When H2O2* → OOH* + H* on Mo(110) is calculated with RPBE//rev-vdW-DF2 (remark: only an estimate, as no saddle converged; a reactant or product has no intact minimum), the saddle-point energy with respect to the gaseous reactant is -0.27 eV.
We ran RPBE//rev-vdW-DF2 on AlH2Cl* → AlH2* + Cl* on Ir(111) (remark: the barrier may be far too high, as the path may not begin at the reactant's lowest pose) and found that its saddle-point energy with respect to the gaseous reactant is -1.87 eV.
When the reaction Cu(acac)2* → Cu(acac)* + acac* on Al-terminated θ-CuAl2(001) precovered with 2.7 C2H5 per nm² (1.83 nm² cell, acac: acetylacetonate) is calculated with rev-vdW-DF2 (remark: this method missed its lab check on clean surfaces' barriers; the saddle has no imaginary mode on a rigid slab; the surface itself rearranges), the saddle-point energy with respect to the gaseous reactant is -4.12 eV.
We ran r²SCAN+rVV10//rev-vdW-DF2 on the reaction Rh(acac)(cod)* → Rh(CH3C(O)CHC(CH2)O)(cod)* + H* on Rh(111) precovered with 10.2 Si per nm² (1.57 nm² cell, acac: acetylacetonate, cod: 1,5-cyclooctadiene) (remark: the same calculation in rev-vdW-DF2 missed its lab check on clean surfaces' barriers; the barrier may be far too high, as the path may not begin at the reactant's lowest pose; only an estimate, as no saddle converged; the slab's lower magnetic state isn't used) and found that its saddle-point energy with respect to the gaseous reactant is -3.03 eV.
When the reaction Ru(cymene)(chd)* → Ru(cyclo[C(C(CH3)2)CHCHC(CH3)CHCH])(chd)* + H* on Ru(0001) (chd: 1,3-cyclohexadiene, cymene: p-cymene) is calculated with RPBE//rev-vdW-DF2, the saddle-point energy with respect to the gaseous reactant is 1.48 eV.
When the dissociation of MoOCl4* into MoOCl3* and Cl* on the Si-terminated (112) surface of tetragonal MoSi2 precovered with 16.9 Si/nm² (in-plane cell area 1.24 nm²) is calculated with rev-vdW-DF2 (remark: this method missed its lab check on clean surfaces' barriers; the layer has a lower arrangement that the search missed; the saddle has no imaginary mode on a rigid slab; the surface itself rearranges; counts from the reactant's rearranged layer; the saddle is mainly another motion than the bond's breaking), the saddle-point energy with respect to the gaseous reactant is -2.39 eV and the transition-state destabilisation relative to the clean surface, both energies referenced to the gas (positive = less stable) is 0.33 eV.
When SiH3OC(CH3)(CHC(CH3)(O))* → SiH3* + acac* on Co(0001) (acac: acetylacetonate) is calculated with r²SCAN+rVV10//rev-vdW-DF2 (remark: the same calculation in rev-vdW-DF2 missed its lab check; the path may rise further; it probably has a faster way to split; only an estimate, as no saddle converged; further bonds break past the saddle), the saddle-point energy with respect to the gaseous reactant is -0.96 eV.
We ran optB88-vdW//rev-vdW-DF2 on the reaction Co(iPr-dad)2* → Co(CH3CH(CH3)NCHCNCH(CH3)CH3)(iPr-dad)* + H* on Co/Si-terminated CoSi(100) precovered with 20.5 Co per nm² (1.56 nm² cell, iPr-dad: 1,4-diisopropyl-1,4-diazabutadiene) (remark: the same calculation in rev-vdW-DF2 missed its lab check on clean surfaces' barriers; a structure isn't fully relaxed) and found that its saddle-point energy with respect to the gaseous reactant is -3.14 eV.